Ru(CH3CH(CH2)CH3)Cl3(ad) → Ru(CH3C(CH2)CH3)Cl3(ad) + H(ad) (RuAl(100) slab, Al termination) was studied in optB88-vdW//rev-vdW-DF2 (remark: the same calculation in rev-vdW-DF2 missed its lab check; the barrier may be too low, as DFT didn't follow the whole path), where its activation barrier from the adsorbed reactant equals 0.44 eV. The reaction C6H4N3* + H2O → benzotriazole + OH* at a full inhibitor layer of benzotriazole (bound by benzotriazole → C6H4N3* + ½ H2; 4.7 per nm²) on clean Cu(111) (cell footprint 1.48 nm²) was studied in RPBE//r2SCAN+rVV10 (remark: r2SCAN+rVV10 missed its lab check on layers' densities and losses; other bonds change too), where its reaction energy (from the separated reactants to the separated products) equals -1.37 eV and its desorption energy of the gaseous product equals -1.53 eV. Within CCSD(T)//ωB97X-D3(BJ), the gas-phase electron-impact dissociative ionization e + SnOF → SnO⁺ + F + 2e (remark: not checked against measurements) is found to have a thermochemical threshold energy at 0 K of 12.61 eV. the reaction HCOO* → HCO* + O* on Ir(211) was studied in rev-vdW-DF2, where its O-C distance in the transition state (breaking bond) equals 1.88 Å, its magnitude of the transition state's imaginary frequency (rigid slab) equals 289 cm-1, its net Bader charge on the adsorbate in the transition state equals -0.88 e and its zero-point correction to the forward barrier equals -0.07 eV. An O atom (bonded to 2 Ga and 1 Zn; 2.83 Å from the defect) at an O vacancy holding one H (charge +1; as H on metal; the missing O was bonded to 2 In and 1 Ga; nearest metals Ga at 1.7 Å, In at 2.0 Å, In at 2.4 Å, Ga at 3.3 Å and Zn at 3.8 Å) in a-InGaZnO4 at a low density of 4.75 g/cm³ was studied in HSE06 on r2SCAN geometries (remark: such values missed their lab check; a learned potential made the glass; the sign means little, as η is near 1), where its quadrupole coupling C_Q of ¹⁷O equals -4.95 MHz. a polar Pca2_1 Hf0.5Zr0.5O2(001) slab between the (110) faces of two tungsten electrodes shorted together (t = 8 cation layers, ordered alloy, bcc W strained to film, monodomain, abrupt interfaces, P = 0 for cubic fluorite, +1/2 O per outermost cation at top interface, P up (toward top)) was studied in PBEsol with a finer k-mesh on r2SCAN+rVV10 geometries (remark: the same calculation in HSE06 missed its lab check), where its electron barrier (interface that the polarization points away from) equals 1.32 eV, its electron barrier (interface that the polarization points toward) equals 1.20 eV, its hole barrier (interface that the polarization points away from) equals 2.72 eV and its hole barrier (interface that the polarization points toward) equals 2.85 eV. the bimolecular gas-phase exchange HfCl4 + SiH2Cl2 → HfHCl3 + SiHCl3 was studied in CCSD(T)//ωB97X-D3(BJ) (remark: not checked against measurements), where its reaction enthalpy at 298 K equals 108.1 kJ/mol. Within r2SCAN-D4/SMD//B3LYP-D4, the aqueous cleavage of the Si-Si bond of SiF-Si across the dimer of a nine-atom cage cut from Si(100) and capped with H (a cluster model of silicon) by F⁻ (3 extra explicit H2O, [etchant] = 1 M, associative pathway) (remark: this method missed its lab check) is found to have a Gibbs energy barrier at 25 °C (largest rise from the reactants or any minimum reached first) of 32.8 kJ/mol and a log10 of the Eyring rate per bond in s⁻¹ (25 °C, 1 mol/L of etchant) of 7.1. Within RPBE, Al_2/(2×2)-O/Ru(0001) (θ_O = 0.25 ML, O at hcp sites) (lowest-energy isomer identified, without surface reaction) (remark: the same calculation in r2SCAN+rVV10 missed its lab check; rests on an intact structure that is metastable against reacting with the surface) is found to have a binding energy per atom against isolated adatoms (positive if bound) of 0.00 eV, an energy to detach one atom as an isolated adatom of -0.01 eV, an energy per atom relative to the bulk metal of -0.18 eV and a binding energy per atom against free atoms (positive if bound) of 3.34 eV. Within r2SCAN+rVV10, a freestanding Hf0.5Zr0.5O2 membrane with (001) faces and 7 cation layers, derived from the monoclinic P21/c polymorph (bare, with alternating planes of hafnium and zirconium) (remark: not checked against measurements) is found to have an effective coordination number in cation layer 7 (counted from the face with the higher vacuum level) of 4.9. Within transition-state theory on RPBE//r2SCAN+rVV10, the reaction O-H* + O-SiHCl2* → (O)2SiHCl* + HCl (later ligand exchange; following O-H* + SiHCl3 → O-SiHCl2* + HCl; the grafted Si is bonded to one O of the surface) on amorphous SiO2 surface with an OH density of 4.1 nm⁻² (cell cross-section 1.45 nm² parallel to the surface) (remark: r2SCAN+rVV10 missed its lab check on barriers; one patch of a glass that a learned potential made) is found to have a log10 of the rate constant of crossing the barrier in s⁻¹ (100 °C) of -3.4, a log10 of the rate constant of crossing the barrier in s⁻¹ (200 °C) of -0.3, a log10 of the rate constant of crossing the barrier in s⁻¹ (300 °C) of 1.8 and a log10 of the rate constant of crossing the barrier in s⁻¹ (400 °C) of 3.2. Within HSE06 (partly with r2SCAN force constants) + T-matrix and Boltzmann transport, an arsenic-for-boron substitution in zinc blende boron phosphide (neutral defects at 1e20 cm⁻³) (remark: the same calculation in r2SCAN missed its lab check; rough, as its electronic state depends on the k-points; the force constants are rough) is found to have a lattice thermal conductivity at 300 K (free paths limited by boundaries to 20 nm) of 26.5 W/(m K), a lattice thermal conductivity at 300 K (free paths limited by boundaries to 100 nm) of 55.5 W/(m K) and a lattice thermal conductivity at 300 K (free paths limited by boundaries to 1000 nm) of 85.2 W/(m K). a 3-atom tin cluster supported on hydroxylated α-Al2O3(0001) bearing 15.3 bridging OH per square nanometre (prior to any reaction with the substrate) was studied in rev-vdW-DF2 (remark: the same calculation in r2SCAN+rVV10 missed its lab check; may include a change of the surface itself; the flat form isn't level), where its energy of the heaped or upright form less the flat-lying form equals -0.10 eV. decomposition of adsorbed CCCC to adsorbed CCC and adsorbed atomic carbon on Si-terminated Mo3Si(110) was studied in harmonic transition-state theory on r2SCAN+rVV10//rev-vdW-DF2 (remark: the same calculation in rev-vdW-DF2 missed its lab check on barriers), where its log10 of the forward rate constant in s⁻¹ (200 °C) equals -7.6, its log10 of the forward rate constant in s⁻¹ (300 °C) equals -3.9, its log10 of the forward rate constant in s⁻¹ (400 °C) equals -1.2 and its log10 of the backward rate constant in s⁻¹ (300 °C, per site at unit coverages) equals 5.0. a peroxide O-O dimer (self-trapped holes, defect charge +2) in amorphous In-Zn-O (1:2 In:Zn) (on atoms within a few Å of an O site at the top of the valence band, originally bonded to Zn at 1.99 Å, In at 2.12 Å, In at 2.41 Å, Zn at 2.49 Å) was studied in DD-PBE0 (remark: a learned potential made the glass; not checked against measurements, and a related check on crystals missed; one site in one model), where its transition level below conduction band (+2/0) equals 1.59 eV and its transition level above valence band (+2/0) equals 1.05 eV. Within PBEsol ΔSCF on r2SCAN+rVV10 geometries, a C atom (bonded to 3 H and N; one of 6 alike) of intact adsorbed ZrCp(NMe2)3 on bare, unpassivated (100) MgO (θ = 0.71 nm⁻²) (remark: its lab check passed, but had no case like this; a bond of the surface opens) is found to have a core-level C 1s binding energy (from the vacuum level of the adsorbate-free surface, calibrated to one measured line) of 289.95 eV. Within r2SCAN+rVV10, polar orthorhombic (Pca21) Hf0.5Zr0.5O2 with Y on 6.25% of the cation sites and compensating vacancies on 1.56% of the O sites ((001) film at -1% biaxial strain, one quasi-random Hf15Zr15Y2O63 cell, single domain, axis 1 the long one and 3 along the polarization as counted from fluorite) is found to have a clamped-ion piezoelectric constant e33 of 0.62 C/m², an internal-strain part of the piezoelectric constant e33 of -1.78 C/m² and a clamped-ion elastic constant C33 of 440 GPa. Rh(211) with adsorbed cyclo-C(CO)CHCHCHCH was studied in optB88-vdW//rev-vdW-DF2 (remark: the same calculation in rev-vdW-DF2 missed its lab check), where its adsorption energy (negative if bound) equals -3.60 eV and its formation energy (against H2O(g), CH4(g) and H2(g)) equals 5.46 eV. gaseous TaCl3(OMe)⁻ (singlet, anion of: trichloro(methoxo)tantalum) was studied in B2GP-PLYP-D3(BJ)//ωB97X-D3(BJ), where its electronic energy of the triplet relative to the singlet equals 0.22 eV. Within r2SCAN, slip by 1/2[1-11] on (110) in NiAl (Pm-3m) (under 2% compressive biaxial strain in the plane) is found to have a slip vector length of 2.431 Å. Within binary-encounter-Bethe (BEB) theory on Hartree-Fock orbitals with an ωB97M-V threshold, gaseous Ca(allyl) (name: (allyl)calcium) (remark: not checked against measurements) is found to have a total electron-impact ionization cross section at 8 eV of 2.34 Å², a total electron-impact ionization cross section at 10 eV of 3.93 Å², a total electron-impact ionization cross section at 12 eV of 5.07 Å², a total electron-impact ionization cross section at 15 eV of 6.59 Å², a total electron-impact ionization cross section at 20 eV of 8.78 Å² and a total electron-impact ionization cross section at 30 eV of 11.3 Å². gaseous IrCp(cod) (name: (1,5-cyclooctadiene)(cyclopentadienyl)iridium) was studied in ωB97M-V//ωB97X-D3(BJ), where its change in the cation's energy on relaxing from the neutral's geometry equals -0.57 eV. Within r2SCAN, oxygen vacancy in amorphous In–Zn–O (In:Zn = 1:3) (153-atom supercell, sample 5, E_F at the CBM, referenced to ½O2) (remark: a learned potential made the glass; not checked against measurements) is found to have a lowest formation energy plus long-range migration barrier (charge +2) of 2.84 eV. Within r2SCAN on HSE06 geometries, an yttrium-for-hafnium substitution next to an oxygen vacancy defect in m-hafnia (charge 0, spin 1/2, on the O site with 3 Hf at a mean 2.08 Å, about C1 symmetry, nucleus: Hf with 6 O at 2.03 to 2.22 Å, with the most spin) (remark: hardly checked against measurements for such a metal; the orbital term is left out, and may be large; the isotropic part lacks core polarization) is found to have an isotropic ¹⁷⁷Hf hyperfine coupling a of 179 MHz and an axial ¹⁷⁷Hf hyperfine coupling b (A∥ = a + 2b) of 13.6 MHz. the polar Pca2₁ phase of ZrO2 with 3.12 cat.% Ca and compensating vacancies on 1.56% of O sites (-1% biaxial strain relative to the polar phase's (111) plane, lowest-energy orientation for this phase, one Zr31CaO63 SQS cell) was studied in HSE06 on r2SCAN+rVV10 geometries (remark: not checked against measurements), where its calculated band gap (counting any defect levels) equals 5.0 eV. the gas-phase ion-pair formation e⁻ + CoCp(CO)(NH3) → CoCp(NH3)⁻ (as loosely held pieces) + CO⁺ + e⁻ was studied in r2SCAN-D4//ωB97X-D3(BJ) (remark: not checked against measurements; the double hybrid and the other functionals disagree; a ground state's spin is unsure; a structure keeps a stray imaginary mode), where its thermochemical threshold energy at 0 K equals 15.88 eV. A palladium-for-germanium substitution in ordered Ge0.25Si0.75 (No. 115) (ordered phase of the alloy) was studied in HSE06 (remark: less sure for a partly filled d or f shell; a charge may not be stable; this method missed its lab check), where its transition level above valence band (0/-1) equals 0.84 eV and its transition level below conduction band (0/-1) equals 0.08 eV. Within r2SCAN+rVV10, SiCl4 on an initially clean (110) surface of In0.5Ga0.5As (coverage 0.69 per nm², reacted: split into SiCl3 (on As) and Cl (on Ga), 1 Si-Cl bond opened) (remark: this method missed its lab check; the alloy is an ordered stand-in; other products may be lower) is found to have a reactive adsorption energy from the gas (negative if exothermic) of -1.35 eV. PCl3 adsorbed on amorphous Si2N2O with 1.7 NH2, 3.4 OH and 3.4 NH per nm² (1.18 nm² cell) was studied in transition-state theory on optB88-vdW//r2SCAN+rVV10 (remark: not checked against measurements; one patch of a glass that a learned potential made; the slab has a lower form), where its Arrhenius activation energy of molecular desorption (250 °C) equals 0.56 eV, its log10 of the rate constant of molecular desorption in s⁻¹ (150 °C) equals 9.5, its log10 of the rate constant of molecular desorption in s⁻¹ (250 °C) equals 10.8, its log10 of the rate constant of molecular desorption in s⁻¹ (350 °C) equals 11.6 and its log10 of the rate constant of molecular desorption in s⁻¹ (450 °C) equals 12.2. Within RPBE//r2SCAN+rVV10, the reaction I(g) → I(surface) on silver (111) surface, bare before adsorption, with 6.9 × 10¹⁴ I atoms/cm² adsorbed (simulation cell with a 0.86 nm² cross-section parallel to the surface) (remark: r2SCAN+rVV10 missed its lab check; a rebuilt layer, which a real surface needn't reach) is found to have a mean reaction energy (from zero up to this coverage) of -1.64 eV. A bismuth-for-titanium substitution in anatase (titania) (most favourable atomic arrangement for each defect charge) was studied in r2SCAN (remark: not checked against measurements), where its relaxation volume (charge -1, Fermi level at the valence band top) equals 20.4 Å³, its relaxation volume (charge -1, Fermi level at the conduction band bottom) equals 20.9 Å³, its slope of the formation energy with tensile biaxial strain in the (001) plane (charge -1, Fermi level at the valence band top) equals -202 meV/% and its slope of the formation energy with tensile strain under uniaxial stress along [100] (charge -1, Fermi level at the valence band top) equals -82 meV/%. Within HSE06-D3(BJ)//r2SCAN+rVV10, the reaction HfCp2Me2 → Hf(C5H5)2Me* + Me* (with one of the surface's OH pulled off it and onto the Hf in the product's settled form, so that the unit has no bond to the surface; HfCp2Me2 = bis(cyclopentadienyl)dimethylhafnium) on Cu2O(100) with 5.6 bridging OH per nm² (a model of copper's native oxide) (1.43 nm² cell) (remark: r2SCAN+rVV10 missed its lab check on barriers) is found to have an activation barrier (from the adsorbed state) of 0.98 eV and a transition-state energy (relative to the separated reactants) of -0.13 eV.